Simulation summary

Pt1 Rh1 Sc1 Sn1(1 0 0) surface (I-4m2, tetragonal), 4.2 Å thin film by DFT (PBEsol) → workfunction 3.67 eV
Co3 Fe5(1 0 0) surface (I4/mmm, tetragonal), 5.9 Å thin film by DFT (PBEsol) → workfunction 4.93 eV
Mg2La3In (P4/mmm), (101) surface, 14.8 Å film by DFT (PBEsol) → workfunction 2.95 eV
In3 Se2(1 0 0) surface (Fdd2, orthorhombic), 9.1 Å thin film by DFT (r2SCAN) → workfunction 4.42 eV
Au3 Pt1(1 1 0) surface (Pmmm, orthorhombic), 9.3 Å thin film by r2SCAN+SOC → workfunction 5.40 eV
In1 Zr2(11-20) surface (P6$_{3}$/mmc, hexagonal), 10.0 Å thin film by optB88-vdW → workfunction 4.40 eV
Ti6C5O (C2/m), (010) surface, 13.6 Å film by vdW-DF3-opt1 → workfunction 4.20 eV
Au2 Ga1 Zr1(1 1 0) surface (Fm-3m, cubic), 7.0 Å thin film by DFT (r2SCAN) → workfunction 4.41 eV
Sb2 Zn1 Zr6(10-10) surface (P-62m, hexagonal), 19.8 Å thin film by DFT (LDA) → workfunction 4.00 eV
Mo1 Nb3 Ta1(0 1 0) surface (P-1, triclinic), 10.3 Å thin film by optB88-vdW → workfunction 3.93 eV
As1 Au1 Te1(1 0 0) surface (C2/m, monoclinic), 11.8 Å thin film by r2SCAN+rVV10 → workfunction 4.79 eV
Sc6 Se5 Si1, (010) film, ~12 Å thick ({110} of the parent cubic lattice), outermost Sc replaced by Al by hybrid DFT (HSE06) → workfunction 4.54 eV
Si2 Ta1 Ti1, (11-20) film, ~7 Å thick ({110} of the parent cubic lattice), outermost Si replaced by C by DFT (PBEsol) → workfunction 4.76 eV
Mg2ScPd2 (P-3m1), (10-11) surface, 12.7 Å film by rev-vdW-DF2 → workfunction 3.62 eV
Y2Sb (P4/nmm), (100) surface, 8.8 Å film by HISS+SOC → workfunction 3.23 eV
AlNbC2 (R-3m), (11-20) surface, 4.7 Å film by hybrid DFT (HSE06) → workfunction 4.53 eV